Simulation summary

r2SCAN gives tetragonal Na₆CdO₄ (P4₂/nmc, No. 137) an electron effective mass of 0.36 m_e.

r2SCAN predicts that Ruddlesden-Popper Ba2PbO4 (I4/mmm) has an electron effective mass of 0.48 m_e.

r²SCAN+U gives monoclinic Ba₃CrTi₂O₉ (C2/m, No. 12) an electron effective mass of 0.95 m_e.

r²SCAN+rVV10 predicts that triclinic C₁₀H₈MnN₆O₄S₂ (P1̄, No. 2) has an electron effective mass of 2.90 m_e.

r2SCAN predicts that rhombohedral InNbF₆ (R3̄m, No. 166) has an electron effective mass of 9.00 m_e.

r2SCAN predicts that rhombohedral CsZr₂(AsO₄)₃ (R3̄c, No. 167) has an electron effective mass of 5.80 m_e.

r²SCAN+rVV10 gives rhombohedral Ag₂PtCl₆ (R3̄, No. 148) an electron effective mass of 2.10 m_e.

r2SCAN predicts that NaIn3F6 (Fm-3m) has an electron effective mass of 0.52 m_e.

r²SCAN+rVV10 gives vacancy-ordered double perovskite K₂PtBr₆ an electron effective mass of 0.45 m_e.

r2SCAN gives monoclinic Sr(IO₃)₂·H₂O (C2/c, No. 15) an electron effective mass of 0.96 m_e.

r²SCAN+rVV10 gives orthorhombic InOAt (Pmmn, No. 59) an electron effective mass of 0.15 m_e.

r²SCAN+rVV10 predicts that K2IrBr4F2 (C2/m) has an electron effective mass of 25.00 m_e.

r²SCAN+rVV10 gives AlPS4 (P21/c) an electron effective mass of 0.96 m_e.

r²SCAN+rVV10 gives Cs2RbBr3 (P-3m1) an electron effective mass of 0.39 m_e.

r2SCAN gives Na2HAsO4 (P21) an electron effective mass of 0.50 m_e.

r2SCAN gives orthorhombic Sr₂ZnUS₅ (Cmc2₁, No. 36) an electron effective mass of 11.00 m_e.